DFT results

Crystal	Case	Theory	Remark	Maximum of the total ionization cross section σ_ion(E) for electron collisions [Å²]	Electron energy at the ionization cross section maximum [eV]
gaseous SiMe2(CF3)	name: dimethyl(trifluoromethyl)silicon	binary-encounter-Bethe (BEB) theory on Hartree-Fock orbitals with an ωB97M-V threshold	not checked against measurements	12.5	88